Relaxed structures from a DFT study of interstitial N near the interface of SiO2 on Si3N4

They can include metastable forms and reference structures, such as a clean host or a free molecule. Learned potentials proposed many of the starting structures, and made any amorphous part.

A periodic cell (H11N82O75Si97, charge +1), relaxed in r2SCAN:
265
Lattice="11.3 0 0 0 11.3 0 0.0291 0.0511 25.4063" pbc="T T T"
O 6.399 10.11 0.1
Si 9.652 3.874 0.216
Si 6.883 8.558 0.189
Si 3.245 9.742 0.254
N 1.823 6.461 0.356
O 10.272 10.605 0.379
N 10.728 7.84 0.47
O 11.166 3.348 0.569
O 9.356 5.443 0.664
O 4.972 5.959 0.834
N 4.215 8.389 0.804
N 1.692 9.289 0.823
Si 0.965 2.177 0.985
N 3.849 11.165 1.014
Si 6.059 4.811 1.129
Si 5.598 10.95 1.191
N 8.592 3.009 1.269
Si 3.443 3.778 1.341
N 6.34 1.108 1.468
Si 10.134 6.582 1.515
O 2.409 2.57 1.681
N 5.061 3.505 1.748
N 6.669 7.955 1.823
Si 10.452 11.141 1.934
Si 7.929 1.543 1.967
Si 1.673 6.183 2.006
N 0.353 1.129 2.171
N 0.079 5.604 2.169
Si 5.089 8.461 2.349
N 8.947 0.35 2.434
N 2.811 4.975 2.364
N 7.143 5.254 2.415
Si 1.365 9.246 2.53
Si 5.618 2.163 2.662
Si 8.122 3.866 2.716
N 5.276 10.116 2.726
N 11.081 9.819 2.843
Si 3.827 11.086 2.817
Si 7.433 6.894 2.924
N 9.182 7.08 2.962
N 1.609 7.616 3.101
H 10.368 9.142 3.089
N 7.173 2.55 3.3
N 2.431 10.285 3.433
H 3.518 7.256 3.529
N 4.37 1.306 3.593
Si 11.048 4.715 3.56
N 9.521 3.98 3.722
N 4.462 7.568 3.697
H 9.676 1.296 3.822
Si 0.637 1.799 3.825
N 0.905 3.509 3.825
Si 2.431 4.29 3.866
N 10.414 1.435 4.534
Si 9.693 6.775 4.61
N 6.862 7.251 4.596
N 2.452 5.721 4.75
Si 1.395 6.988 4.743
N 1.956 1.201 4.836
N 11.204 6.094 4.754
N 3.468 3.561 5.011
Si 1.911 10.777 5.033
Si 3.547 1.894 5.059
H 7.416 2.417 5.168
Si 5.252 7.198 5.163
N 8.564 5.556 5.327
Si 9.062 3.931 5.407
N 0.356 10.435 5.649
Si 10.295 0.341 5.776
N 8.027 2.705 5.943
N 9.236 7.845 5.879
Si 3.321 5.012 5.978
Si 7.803 6.862 5.998
N 4.875 5.696 6.06
N 1.885 7.757 6.23
N 3.095 10.187 6.189
H 10.942 4.903 6.304
N 8.933 10.723 6.299
H 5.572 10.69 6.414
N 10.255 4.207 6.595
N 5.091 8.29 6.56
N 4.183 1.559 6.659
Si 3.371 8.579 6.794
Si 9.301 9.137 6.936
Si 4.297 11.164 6.947
N 10.773 0.881 7.295
N 2.277 5.205 7.38
Si 0.401 10.66 7.35
Si 7.449 2.507 7.542
Si 5.795 5.293 7.475
N 7.005 6.585 7.458
N 6.056 3.567 7.661
Si 1.844 6.838 7.747
N 7.702 9.204 7.779
Si 7.984 10.94 7.767
N 6.793 0.896 7.924
Si 6.342 8.172 7.901
N 10.78 9.332 7.953
Si 4.66 2.567 8.079
N 1.65 0.231 8.151
Si 10.236 3.82 8.246
N 0.568 3.189 8.278
N 3.194 7.73 8.328
Si 0.54 1.506 8.42
N 8.916 2.744 8.497
Si 1.959 4.102 8.638
N 4.224 10.858 8.678
N 3.247 3.101 8.875
N 4.894 5.562 8.881
N 0.598 6.992 8.941
Si 5.658 0.392 9.243
N 8.881 11.216 9.207
Si 0.248 8.645 9.309
Si 2.611 10.987 9.443
N 10.201 4.923 9.544
Si 4.302 7.043 9.472
N 5.62 8.174 9.495
Si 9.395 1.515 9.617
H 5.242 4.991 9.644
N 5.084 1.881 9.703
N 1.708 9.567 9.874
N 11.092 1.315 9.975
H 9.333 4.95 10.062
N 1.688 4.848 10.168
Si 0.239 5.782 10.198
N 6.465 10.679 10.308
Si 3.561 2.318 10.426
N 2.414 1.011 10.673
Si 8.046 11.217 10.702
N 10.901 8.722 10.891
Si 5.862 9.174 10.876
N 8.432 1.624 11.007
N 3.839 6.516 11.047
H 8.785 7.099 11.026
Si 0.648 0.886 11.396
Si 2.909 5.037 11.368
Si 1.175 9.235 11.479
N 3.651 3.492 11.719
N 11.147 6.282 11.825
Si 9.958 7.582 11.769
O 7.046 8.775 11.943
N 4.456 9.201 11.927
N 8.7 10.791 12.25
Si 3.753 7.661 12.336
N 0.952 10.7 12.284
N 2.021 8.026 12.405
Si 9.074 1.204 12.523
N 10.782 1.624 12.605
O 2.2 5.422 12.786
O 5.58 4.76 12.913
Si 1.128 6.628 12.941
Si 7.438 9.964 13.031
N 6.082 11.083 13.054
Si 4.515 3.555 13.276
N 9.609 8.191 13.326
Si 4.605 10.264 13.345
H 10.194 8.99 13.55
O 3.256 11.148 13.547
O 5.4 2.261 13.61
O 8.029 1.658 13.704
N 4.641 7.065 13.757
Si 1.694 10.76 13.822
Si 6.007 5.98 13.895
O 7.449 6.781 13.858
Si 6.495 1.162 13.991
Si 0.108 1.903 14.154
O 1.196 3.085 14.21
O 0.808 6.888 14.516
Si 8.408 7.947 14.528
O 0.888 0.566 14.637
O 3.59 3.755 14.638
O 1.508 9.426 14.68
N 7.572 9.455 14.672
N 4.844 9.548 14.916
O 10.238 2.188 15.205
O 6.224 5.16 15.284
Si 4.505 7.917 15.261
O 6.374 0.534 15.499
Si 2.243 3.277 15.453
Si 1.508 8.02 15.468
Si 6.28 10.19 15.662
O 3.03 7.626 15.837
O 9.112 7.727 15.96
O 2.425 1.841 16.245
O 5.623 7.375 16.331
O 1.509 4.317 16.51
Si 6.329 5.939 16.695
Si 10.209 1.962 16.803
O 10.503 5.753 16.834
O 0.774 8.229 16.878
O 8.717 1.492 17.136
Si 9.298 6.748 17.236
O 0.069 0.942 17.254
O 7.814 6.068 17.334
O 6.151 9.93 17.264
Si 1.675 0.869 17.374
Si 0.179 4.616 17.446
O 1.942 10.544 17.486
O 10.525 3.328 17.567
O 5.455 5.055 17.679
Si 1.176 9.231 18.106
O 4.675 2.728 18.343
Si 7.955 1.733 18.534
O 7.266 3.2 18.592
Si 5.814 10.721 18.649
O 6.811 0.658 18.739
O 2.245 1.541 18.736
Si 5.782 3.859 18.701
O 9.673 7.455 18.657
O 11.055 9.684 18.747
O 4.354 0.105 18.779
O 0.524 5.025 18.958
Si 3.815 1.599 19.128
O 2.02 8.352 19.199
Si 9.969 8.786 19.552
O 9.059 1.416 19.667
O 8.544 9.505 19.766
O 6.017 9.778 19.958
O 5.688 4.603 20.121
O 3.744 6.471 20.096
Si 2.449 7.391 20.454
Si 0.692 4.892 20.561
O 3.926 2.083 20.664
O 1.787 3.716 20.773
Si 7.367 9.762 20.861
Si 4.77 5.584 21.013
O 1.269 6.371 20.965
O 10.593 8.656 21.061
Si 9.001 0.875 21.188
O 10.627 4.46 21.394
Si 3.13 3.199 21.517
O 7.685 11.246 21.49
O 10.275 11.265 21.55
O 2.892 8.351 21.699
O 3.937 4.539 21.933
O 5.628 6.619 21.884
O 8.998 2.275 22.008
O 7.304 8.631 22.022
Si 10.868 9.878 22.124
H 7.251 3.069 22.288
O 1.15 10.185 22.32
Si 10.085 3.386 22.535
O 6.828 3.847 22.665
Si 6.735 7.32 22.817
O 2.739 2.409 22.855
Si 2.212 9.129 22.928
O 0.057 2.512 22.963
O 7.882 6.213 23.143
O 10.201 9.445 23.53
Si 1.448 2.848 23.682
O 1.454 4.544 23.747
Si 7.698 4.697 23.725
O 1.286 8.092 23.782
N 9.284 4.005 23.945
O 3.667 6.502 24.004
O 3.252 9.774 24.012
N 6.084 7.733 24.361
Si 2.53 5.457 24.575
O 1.477 1.798 24.924
O 6.861 4.666 25.126
Si 4.679 7.154 25.125
Si 9.932 9.229 25.104
O 3.359 4.21 25.203
O 8.45 8.662 25.24
Si 1.082 7.971 25.373

A periodic cell (H11N82O75Si97, net moment 1 μB), relaxed in r2SCAN:
265
Lattice="11.3 0 0 0 11.3 0 0.0291 0.0511 25.4063" pbc="T T T"
O 6.408 10.108 0.105
Si 9.662 3.877 0.233
Si 6.87 8.548 0.193
Si 3.245 9.75 0.262
N 1.796 6.456 0.363
O 10.161 10.62 0.449
O 11.183 3.345 0.545
N 10.719 7.852 0.481
O 9.361 5.451 0.645
O 4.966 5.948 0.828
N 4.205 8.391 0.807
N 1.682 9.296 0.822
Si 0.982 2.175 0.97
N 3.85 11.17 1.011
Si 6.066 4.816 1.145
Si 5.602 10.949 1.199
N 8.618 3.018 1.303
Si 3.445 3.784 1.349
N 6.355 1.111 1.454
Si 10.118 6.585 1.528
O 2.418 2.564 1.671
N 5.064 3.51 1.755
N 6.652 7.94 1.809
Si 7.915 1.577 1.981
Si 1.645 6.17 2.017
Si 10.48 11.147 1.989
N 0.374 1.121 2.147
N 0.053 5.583 2.182
N 2.795 4.971 2.366
N 7.148 5.26 2.425
Si 5.086 8.47 2.359
N 8.902 0.291 2.465
Si 1.373 9.237 2.537
Si 5.615 2.155 2.655
N 5.292 10.12 2.734
Si 8.132 3.884 2.76
Si 3.837 11.073 2.816
N 9.172 7.115 2.935
N 11.09 9.811 2.86
Si 7.415 6.913 2.953
N 1.582 7.606 3.102
H 10.374 9.128 3.083
N 7.176 2.544 3.307
N 2.436 10.276 3.433
H 3.473 7.29 3.52
N 4.374 1.304 3.586
Si 11.035 4.7 3.593
N 4.419 7.59 3.691
Si 0.67 1.779 3.804
N 0.901 3.489 3.82
N 9.532 3.922 3.779
Si 2.422 4.286 3.873
H 9.696 1.966 4.175
N 10.428 1.326 4.448
Si 9.653 6.773 4.589
N 6.814 7.391 4.568
N 1.969 1.19 4.819
N 2.419 5.712 4.753
N 11.17 6.093 4.752
Si 1.364 6.98 4.757
N 3.468 3.564 5.007
Si 1.91 10.767 5.038
Si 3.554 1.897 5.058
H 7.422 2.467 5.193
N 8.44 5.603 5.155
Si 5.232 7.259 5.157
Si 9.011 4.066 5.477
N 0.343 10.454 5.637
Si 10.269 0.33 5.776
Si 7.761 6.891 5.936
N 9.229 7.84 5.868
N 8.053 2.738 5.955
Si 3.317 5.024 5.977
N 4.867 5.717 6.037
N 1.869 7.751 6.237
N 3.077 10.182 6.199
N 8.911 10.714 6.29
H 10.805 5.069 6.415
H 5.564 10.713 6.389
N 5.07 8.322 6.568
N 4.174 1.562 6.658
N 10.161 4.328 6.673
Si 3.361 8.571 6.812
Si 9.282 9.125 6.924
Si 4.29 11.162 6.94
N 10.749 0.88 7.295
Si 0.381 10.668 7.349
N 2.282 5.202 7.386
Si 5.79 5.306 7.445
N 6.997 6.593 7.42
Si 7.46 2.514 7.551
N 6.057 3.573 7.649
Si 1.835 6.827 7.757
N 7.689 9.201 7.778
Si 7.976 10.934 7.763
N 6.79 0.898 7.92
Si 6.324 8.173 7.876
N 10.773 9.325 7.942
N 1.638 0.234 8.142
Si 4.665 2.574 8.075
N 0.58 3.18 8.281
Si 10.246 3.815 8.258
N 3.174 7.723 8.341
Si 0.529 1.514 8.412
N 8.921 2.732 8.511
Si 1.951 4.088 8.635
N 4.218 10.862 8.673
N 3.257 3.107 8.879
N 4.901 5.565 8.866
N 0.58 6.981 8.949
Si 5.656 0.393 9.234
N 8.872 11.201 9.205
Si 0.237 8.64 9.302
Si 2.599 10.987 9.43
Si 4.296 7.039 9.46
N 5.614 8.172 9.486
Si 9.397 1.496 9.612
N 10.216 4.877 9.601
H 5.265 4.997 9.623
N 5.09 1.882 9.703
N 1.695 9.572 9.873
N 11.085 1.291 9.977
H 9.349 4.901 10.118
N 1.7 4.852 10.172
Si 0.24 5.765 10.21
N 6.455 10.68 10.312
Si 3.562 2.315 10.418
N 2.415 1.006 10.67
Si 8.041 11.209 10.693
N 10.895 8.717 10.892
Si 5.858 9.168 10.861
N 8.428 1.611 11.006
N 3.854 6.512 11.048
H 8.787 7.083 11.045
Si 0.647 0.88 11.381
Si 2.917 5.037 11.362
Si 1.171 9.234 11.471
N 3.654 3.487 11.722
N 11.154 6.278 11.842
Si 9.966 7.573 11.772
O 7.036 8.768 11.942
N 4.457 9.198 11.929
N 8.696 10.78 12.248
Si 3.753 7.658 12.329
N 0.948 10.696 12.286
N 2.023 8.03 12.409
Si 9.071 1.193 12.515
N 10.777 1.614 12.607
O 2.216 5.426 12.79
O 5.585 4.755 12.923
Si 1.137 6.628 12.942
Si 7.432 9.959 13.022
N 6.079 11.08 13.059
Si 4.513 3.55 13.271
N 9.615 8.187 13.333
Si 4.601 10.26 13.339
H 10.185 9.002 13.539
O 5.401 2.261 13.621
O 3.254 11.144 13.554
O 8.031 1.649 13.705
N 4.643 7.064 13.762
Si 1.69 10.756 13.817
Si 6.007 5.98 13.897
O 7.452 6.778 13.868
Si 6.497 1.159 13.99
Si 0.105 1.896 14.148
O 1.188 3.084 14.213
O 0.82 6.883 14.523
Si 8.412 7.95 14.528
O 0.893 0.566 14.642
O 3.588 3.751 14.64
O 1.504 9.43 14.691
N 7.571 9.454 14.67
N 4.842 9.549 14.919
O 10.24 2.183 15.208
O 6.226 5.163 15.291
Si 4.505 7.918 15.261
Si 2.24 3.276 15.448
O 6.376 0.534 15.502
Si 1.511 8.021 15.469
Si 6.28 10.19 15.654
O 3.032 7.633 15.848
O 9.106 7.734 15.97
O 2.423 1.843 16.25
O 5.619 7.379 16.339
O 1.504 4.315 16.513
Si 6.328 5.945 16.699
Si 10.21 1.959 16.802
O 10.497 5.754 16.84
O 0.775 8.227 16.884
O 8.719 1.486 17.141
Si 9.294 6.754 17.243
O 0.068 0.941 17.264
O 7.811 6.074 17.348
O 6.158 9.932 17.262
Si 1.674 0.868 17.373
Si 0.174 4.616 17.445
O 1.94 10.543 17.494
O 10.519 3.328 17.567
O 5.455 5.058 17.683
Si 1.178 9.227 18.111
O 4.678 2.727 18.339
Si 7.957 1.732 18.536
O 7.268 3.2 18.59
Si 5.818 10.72 18.645
O 6.812 0.659 18.745
O 2.248 1.538 18.736
Si 5.784 3.859 18.699
O 9.674 7.454 18.67
O 4.357 0.104 18.776
O 11.062 9.675 18.768
O 0.517 5.023 18.959
Si 3.817 1.599 19.123
O 2.027 8.35 19.203
Si 9.969 8.783 19.57
O 9.059 1.417 19.672
O 8.543 9.505 19.769
O 6.018 9.778 19.957
O 5.689 4.599 20.12
O 3.744 6.467 20.099
Si 2.451 7.388 20.46
Si 0.688 4.891 20.563
O 3.929 2.086 20.658
O 1.789 3.719 20.765
Si 7.365 9.759 20.865
Si 4.773 5.582 21.014
O 1.265 6.37 20.962
O 10.574 8.658 21.089
Si 9.001 0.875 21.193
O 10.624 4.459 21.397
Si 3.13 3.2 21.512
O 7.685 11.244 21.493
O 10.276 11.266 21.553
O 2.891 8.345 21.706
O 3.939 4.537 21.931
O 5.632 6.617 21.879
O 8.997 2.273 22.014
O 7.302 8.628 22.023
Si 10.869 9.885 22.145
H 7.245 3.057 22.323
O 1.155 10.181 22.314
Si 10.082 3.386 22.546
O 6.837 3.86 22.663
O 2.738 2.407 22.845
Si 6.729 7.32 22.827
Si 2.211 9.124 22.937
O 0.06 2.512 22.956
O 7.88 6.215 23.151
O 10.221 9.496 23.573
Si 1.45 2.851 23.679
O 1.456 4.546 23.735
Si 7.701 4.699 23.741
O 1.278 8.092 23.785
N 9.283 3.997 23.955
O 3.651 6.504 24.013
O 3.248 9.775 24.014
N 6.065 7.735 24.357
Si 2.517 5.46 24.587
O 1.487 1.79 24.908
O 6.863 4.66 25.135
Si 4.666 7.156 25.136
Si 9.907 9.233 25.135
O 3.344 4.208 25.207
O 8.433 8.638 25.205
Si 1.071 7.975 25.381

A periodic cell (H11N82O75Si97, charge -2, net moment 1 μB), relaxed in r2SCAN:
265
Lattice="11.3 0 0 0 11.3 0 0.0291 0.0511 25.4063" pbc="T T T"
O 6.404 10.118 0.102
Si 6.904 8.575 0.217
Si 9.667 3.87 0.259
Si 3.272 9.754 0.278
N 1.841 6.47 0.372
O 10.345 10.616 0.36
O 11.199 3.347 0.544
N 10.744 7.838 0.469
O 9.387 5.456 0.644
O 4.997 5.958 0.835
N 4.237 8.398 0.817
N 1.714 9.292 0.83
Si 0.991 2.174 1.007
N 3.867 11.176 1.013
Si 6.094 4.82 1.156
Si 5.627 10.976 1.209
N 8.6 3.022 1.284
N 6.353 1.141 1.445
Si 3.471 3.794 1.354
Si 10.148 6.583 1.534
O 2.443 2.58 1.669
N 5.085 3.528 1.756
N 6.685 7.952 1.825
Si 10.444 11.157 1.946
Si 7.956 1.521 1.988
Si 1.683 6.187 2.029
N 0.385 1.127 2.177
N 0.095 5.592 2.17
N 8.935 0.304 2.402
N 2.83 4.987 2.369
N 7.18 5.264 2.422
Si 5.121 8.486 2.374
Si 1.379 9.258 2.545
Si 5.647 2.169 2.654
N 5.311 10.135 2.738
Si 8.152 3.862 2.753
N 11.096 9.823 2.834
Si 3.853 11.091 2.817
N 9.207 7.101 2.946
Si 7.453 6.907 2.959
N 1.618 7.622 3.11
H 10.387 9.163 3.125
N 7.189 2.549 3.314
N 2.456 10.291 3.432
H 3.513 7.317 3.546
N 4.389 1.319 3.579
Si 11.073 4.695 3.574
N 9.569 3.944 3.735
N 4.467 7.6 3.707
H 9.72 1.249 3.836
Si 0.665 1.788 3.837
N 0.947 3.499 3.816
Si 2.459 4.294 3.877
N 10.462 1.395 4.542
Si 9.694 6.741 4.601
N 6.867 7.36 4.582
N 11.222 6.086 4.745
N 1.995 1.202 4.841
N 2.473 5.725 4.754
Si 1.405 6.985 4.762
N 3.507 3.57 5.008
Si 1.948 10.778 5.048
Si 3.582 1.902 5.058
H 7.476 2.422 5.186
N 8.505 5.561 5.196
Si 5.285 7.254 5.17
Si 9.085 3.995 5.44
N 0.403 10.427 5.666
Si 10.346 0.342 5.816
N 9.274 7.818 5.875
N 8.098 2.708 5.951
Si 3.362 5.027 5.979
N 4.913 5.715 6.048
Si 7.816 6.855 5.952
N 1.916 7.751 6.242
N 3.144 10.177 6.171
H 5.642 10.737 6.263
N 8.989 10.7 6.307
H 10.914 4.964 6.369
N 4.238 1.558 6.641
N 10.26 4.231 6.623
N 5.125 8.324 6.574
Si 3.412 8.577 6.812
Si 9.344 9.106 6.929
Si 4.386 11.149 6.881
N 10.815 0.849 7.35
N 2.324 5.194 7.384
N 7.042 6.587 7.434
Si 0.44 10.642 7.372
Si 7.53 2.493 7.547
Si 5.845 5.293 7.45
N 6.126 3.567 7.641
Si 1.883 6.82 7.756
N 7.749 9.19 7.791
Si 8.062 10.921 7.78
N 6.864 0.87 7.9
Si 6.376 8.172 7.884
N 10.826 9.296 7.953
Si 4.732 2.568 8.056
N 1.704 0.194 8.155
Si 10.324 3.757 8.224
N 0.662 3.135 8.272
N 3.227 7.711 8.334
Si 0.598 1.471 8.483
N 8.987 2.698 8.518
Si 2.011 4.063 8.628
N 4.323 10.807 8.598
N 3.341 3.117 8.875
N 4.953 5.554 8.869
N 0.632 6.973 8.948
Si 5.718 0.369 9.194
N 8.932 11.184 9.24
Si 0.304 8.631 9.313
Si 2.706 10.946 9.413
N 10.268 4.859 9.545
Si 4.339 7.024 9.457
N 5.654 8.157 9.495
H 5.285 4.963 9.622
Si 9.468 1.485 9.664
N 5.186 1.873 9.655
N 1.764 9.539 9.881
N 11.153 1.313 10.046
H 9.399 4.854 10.058
N 1.735 4.838 10.155
Si 0.275 5.748 10.182
N 6.479 10.666 10.316
Si 3.656 2.262 10.389
N 2.636 0.906 10.606
Si 8.061 11.204 10.703
N 10.931 8.728 10.89
Si 5.864 9.166 10.863
N 8.415 1.602 11.009
N 3.874 6.5 11.043
H 8.817 7.101 11.002
Si 2.94 5.012 11.346
Si 0.764 1.09 11.525
Si 1.19 9.291 11.478
N 3.688 3.468 11.7
Si 9.995 7.579 11.742
N 11.17 6.27 11.813
N 4.451 9.19 11.929
O 7.014 8.751 11.968
Si 3.748 7.649 12.316
N 0.952 10.742 12.294
N 8.648 10.784 12.284
N 2.032 8.039 12.422
Si 8.989 1.207 12.559
N 10.613 1.636 12.706
O 2.231 5.423 12.77
Si 1.148 6.626 12.916
O 5.587 4.711 12.952
Si 7.392 9.956 13.032
N 6.033 11.065 13.083
Si 4.472 3.532 13.274
N 9.615 8.178 13.31
Si 4.56 10.243 13.346
H 10.148 9.024 13.493
O 3.235 11.133 13.62
O 7.924 1.671 13.731
O 5.301 2.224 13.685
N 4.647 7.04 13.757
Si 1.648 10.793 13.827
Si 6.006 5.956 13.895
O 7.455 6.747 13.859
Si 6.42 1.14 14.021
Si 0.04 1.922 14.167
O 1.111 3.131 14.274
O 0.802 6.873 14.5
Si 8.41 7.934 14.499
O 3.54 3.771 14.644
O 0.857 0.599 14.676
N 7.551 9.426 14.677
O 1.443 9.452 14.705
N 4.822 9.519 14.928
Si 4.484 7.891 15.249
O 10.225 2.228 15.294
O 6.229 5.159 15.303
Si 1.483 8.025 15.437
O 6.332 0.501 15.534
Si 2.2 3.289 15.461
Si 6.257 10.155 15.66
O 3.002 7.621 15.816
O 9.103 7.697 15.945
O 2.409 1.857 16.271
O 5.575 7.359 16.36
O 1.501 4.32 16.569
Si 6.306 5.939 16.706
Si 10.217 1.96 16.864
O 10.459 5.711 16.861
O 0.774 8.203 16.879
O 8.723 1.478 17.188
Si 9.276 6.742 17.234
O 0.063 0.921 17.312
O 6.15 9.905 17.278
Si 1.671 0.859 17.374
O 7.783 6.086 17.369
Si 0.166 4.609 17.489
O 1.948 10.53 17.488
O 10.544 3.303 17.679
O 5.443 5.034 17.686
Si 1.181 9.211 18.094
O 4.677 2.709 18.361
Si 7.95 1.723 18.57
O 7.26 3.19 18.618
Si 5.776 3.85 18.714
O 9.661 7.46 18.652
O 11.065 9.671 18.746
Si 5.819 10.702 18.655
O 4.36 0.087 18.803
O 6.808 0.644 18.766
O 2.249 1.51 18.75
O 0.511 5.073 18.989
Si 3.814 1.581 19.142
O 2.023 8.341 19.204
Si 9.976 8.781 19.553
O 9.049 1.42 19.709
O 8.556 9.513 19.773
O 6.029 9.765 19.971
O 5.686 4.607 20.126
O 3.754 6.477 20.115
Si 2.458 7.397 20.473
Si 0.694 4.903 20.587
O 3.921 2.079 20.675
O 1.798 3.727 20.764
Si 7.379 9.755 20.875
Si 4.783 5.589 21.032
O 1.284 6.375 20.998
O 10.602 8.642 21.059
Si 9.015 0.863 21.224
O 10.632 4.457 21.413
Si 3.129 3.203 21.528
O 7.692 11.236 21.513
O 10.287 11.24 21.548
O 2.906 8.363 21.706
O 3.948 4.537 21.938
O 5.651 6.618 21.894
O 7.322 8.62 22.023
O 9.027 2.249 22.056
Si 10.881 9.856 22.14
O 1.163 10.172 22.317
H 7.232 3.02 22.407
Si 10.099 3.385 22.574
O 6.888 3.888 22.633
Si 6.752 7.322 22.847
O 2.744 2.418 22.862
O 0.089 2.527 22.971
Si 2.229 9.13 22.953
O 7.91 6.222 23.145
O 10.209 9.428 23.532
Si 1.468 2.867 23.719
O 1.483 4.565 23.743
Si 7.729 4.71 23.75
O 1.303 8.091 23.793
N 9.301 4.003 23.967
O 3.689 6.516 24.017
O 3.27 9.782 24.02
N 6.105 7.745 24.373
Si 2.551 5.475 24.6
O 1.504 1.799 24.934
O 6.867 4.68 25.12
Si 9.958 9.242 25.129
O 3.373 4.216 25.206
Si 4.701 7.167 25.152
O 8.466 8.691 25.235
Si 1.1 7.98 25.396
